When SrAg2I4 (I422) is calculated with r2SCAN+rVV10, the magnetic moment is 0.00 μ_B/atom.
We ran r2SCAN on AlH<sub>3</sub> (Pm-3m, #221) and found that its magnetic moment is 0.00 μ_B/atom.
When CsNbWO<sub>6</sub> (Cc, #9) is calculated with r2SCAN, the magnetic moment is 0.00 μ_B/atom.
We ran r2SCAN on Ca5Zr3F22 (P21212) and found that its magnetic moment is 0.00 μ_B/atom.
We ran r2SCAN+rVV10 on LuSn2 (Cmcm) and found that its magnetic moment is 0.00 μ_B/atom.
When BiHg<sub>2</sub>BeF<sub>7</sub> (Cc, #9) is calculated with HSE06, the magnetic moment is 0.00 μ_B/atom.
We ran r2SCAN on K<sub>2</sub>Dy<sub>4</sub>Cu<sub>4</sub>S<sub>9</sub> (C2/m, #12) (remark: 4f moments left out) and found that its magnetic moment is 0.00 μ_B/atom.
When CsAsF<sub>4</sub> (Cc, #9) is calculated with r2SCAN, the magnetic moment is 0.00 μ_B/atom.
When BaNbO<sub>2</sub>N (P4mm, #99) is calculated with r2SCAN, the magnetic moment is 0.00 μ_B/atom.
We ran HSE06 on NiAs-type MgSe (P63/mmc) and found that its magnetic moment is 0.00 μ_B/atom.
We ran r2SCAN+rVV10 on Heusler LuNi<sub>2</sub>Sn and found that its magnetic moment is 0.00 μ_B/atom.
We ran rev-vdW-DF2 on KSbO<sub>2</sub> (C2/c, #15) and found that its magnetic moment is 0.00 μ_B/atom.
When ZrPtGa (P-62m, #189) is calculated with r2SCAN, the magnetic moment is 0.00 μ_B/atom.
We ran r2SCAN on CaLu<sub>2</sub>C<sub>6</sub> (I4/mmm, #139) and found that its magnetic moment is 0.00 μ_B/atom.
We ran r2SCAN+rVV10 on Cs<sub>4</sub>RbAu<sub>2</sub>Cl<sub>3</sub> (Amm2, #38) and found that its magnetic moment is 0.00 μ_B/atom.
We ran PBE on ZrNbB2 (Amm2) and found that its magnetic moment is 0.00 μ_B/atom.
We ran r2SCAN+rVV10 on CaSnAsBr3 (P3m1) and found that its magnetic moment is 0.00 μ_B/atom.
We ran r2SCAN on Na<sub>2</sub>B<sub>3</sub>C<sub>3</sub> (P-62m, #189) and found that its magnetic moment is 0.00 μ_B/atom.
We ran r2SCAN+rVV10 on Pt<sub>5</sub>Bi<sub>8</sub>I<sub>3</sub> (C2/m, #12) and found that its magnetic moment is 0.00 μ_B/atom.
We ran r2SCAN on Cu<sub>2</sub>SbAsS<sub>4</sub> (P2<sub>1</sub>/c, #14) and found that its magnetic moment is 0.00 μ_B/atom.
We ran r2SCAN on CsCuC<sub>4</sub>O<sub>4</sub> (Cm, #8) and found that its magnetic moment is 0.00 μ_B/atom.
When InSn<sub>2</sub>Se<sub>2</sub>Br (P3m1, #156) is calculated with r2SCAN+rVV10, the magnetic moment is 0.00 μ_B/atom.
When Sr<sub>3</sub>Cu<sub>2</sub>S<sub>2</sub>F<sub>4</sub> (I4/mmm, #139) is calculated with optB86b-vdW, the magnetic moment is 0.00 μ_B/atom.
We ran r2SCAN on YIr<sub>3</sub>BeSi (P-6m2, #187) and found that its magnetic moment is 0.00 μ_B/atom.
When CaV2O6 (C2/m) is calculated with r2SCAN, the magnetic moment is 0.00 μ_B/atom.
When BaTl<sub>2</sub>In<sub>2</sub> (I4/mmm, #139) is calculated with r2SCAN, the magnetic moment is 0.00 μ_B/atom.
We ran r2SCAN+rVV10 on ZnAu<sub>2</sub>SiSe<sub>4</sub> (I-4, #82) and found that its magnetic moment is 0.00 μ_B/atom.
We ran r2SCAN+rVV10 on full-Heusler Li<sub>2</sub>CaSn and found that its magnetic moment is 0.00 μ_B/atom.
When SnF<sub>2</sub> (P4<sub>2</sub>/mnm, #136) is calculated with r2SCAN, the magnetic moment is 0.00 μ_B/atom.
When TlSbF<sub>6</sub> (R-3m, #166) is calculated with r2SCAN+rVV10, the magnetic moment is 0.00 μ_B/atom.
When Y<sub>3</sub>Co<sub>4</sub>Ga<sub>7</sub> (Immm, #71) is calculated with r2SCAN, the magnetic moment is 0.00 μ_B/atom.
We ran r2SCAN on Hf<sub>2</sub>Ni<sub>2</sub>AlSb (P-4m2, #115) and found that its magnetic moment is 0.00 μ_B/atom.